First-principles data

DFT-r2SCAN run on Ca2ZnGa7 (P-4m2), neutral Zn on the Ga site (site 1 of 5), 30-atom cell finished: density of states within about 0.4 eV of the Fermi energy = 0.236 states/eV per atom
HSE12s run on ScNbRuRh (F-43m), neutral Ru-on-Sc antisite, 32-atom cell finished: density of states within about 0.4 eV of the Fermi energy = 0.521 states/eV per atom
optB88-vdW run on NbWS2Se2 (Cm), As substituting for S (site 3 of 4), 1 in 8 finished: density of states within about 0.4 eV of the Fermi energy = 0.484 states/eV per atom
HSE12s run on V3Fe (Pm-3n), Al substituting for Fe, 1 in 8 finished: density of states within about 0.4 eV of the Fermi energy = 0.532 states/eV per atom
optB86b-vdW run on WPt14Pd (P4/mmm), neutral W on the Pt site (site 2 of 5), 32-atom cell finished: density of states within about 0.4 eV of the Fermi energy = 1.139 states/eV per atom
HSE12s run on TaWS4 (R3m), P substituting for S (site 4 of 4), 1 in 16 finished: density of states within about 0.4 eV of the Fermi energy = 0.277 states/eV per atom
DFT-r2SCAN run on YNiAlGa (Cmc21) finished: density of states within about 0.4 eV of the Fermi energy = 0.397 states/eV per atom, Hill shear modulus = 59.58 GPa, VRH Young's modulus = 148.7 GPa, energy relative to the composition-weighted average of YNiGa2 and YNiAl2 in their Cmcm forms = -0.600 meV/atom, Poisson's ratio (Hill) = 0.247, aggregate compressional wave velocity V_P = 5.523 km s⁻¹
DFT-r2SCAN run on Pt5SSe4Te5 (P3m1) finished: density of states within about 0.4 eV of the Fermi energy = 0.348 states/eV per atom
DFT-r2SCAN run on Au5Ag2In6Sb2 (P1) finished: density of states within about 0.4 eV of the Fermi energy = 0.295 states/eV per atom
DFT-PBEsol run on Pd2In3 (P-3m1), Be substituting for Pd, 1 in 18 finished: density of states within about 0.4 eV of the Fermi energy = 0.264 states/eV per atom
DFT (LDA) run on Pd5Al3 (Pbam) finished: density of states within about 0.4 eV of the Fermi energy = 0.334 states/eV per atom
r2SCAN+D3(BJ)+SOC run on Pt5ZnAs (P4/mmm) finished: density of states within about 0.4 eV of the Fermi energy = 0.457 states/eV per atom
DFT-PBEsol run on CrIr3 (Pm-3m), Pt substituting for Cr, 11.1% Pt finished: density of states within about 0.4 eV of the Fermi energy = 0.819 states/eV per atom, electron spin polarization in an energy window around E_F = 22.75 %, net magnetic moment of the simulation cell (spin only) = 7.571 Bohr magnetons, largest single-site spin moment (m_max) = 1.425 Bohr magnetons
DFT-PBEsol run on YCuAl (P31m), Pb substituting for Al, 1 in 9 finished: density of states within about 0.4 eV of the Fermi energy = 0.548 states/eV per atom
r2SCAN+rVV10 run on Cu4Al7NiO16 (C2221), middle pair (remark: doubtful) finished: density of states within about 0.4 eV of the Fermi energy = 0.211 states/eV per atom, electron spin polarization in an energy window around E_F = -95.99 %, net magnetic moment of the simulation cell (spin only) = 6 Bohr magnetons, largest single-site spin moment (m_max) = 0.793 Bohr magnetons
DFT-PBEsol run on Ti4NbCN4 (R-3m) finished: density of states within about 0.4 eV of the Fermi energy = 0.382 states/eV per atom